CuSbTe [C2/m] | HSE06, intrinsic part, bands filled at 300 K | intrinsic spin Hall conductivity calculated with HSE06: 4 ħ/e S/cm | SHC for spin along the spin-current direction (HSE06): 4 ħ/e S/cm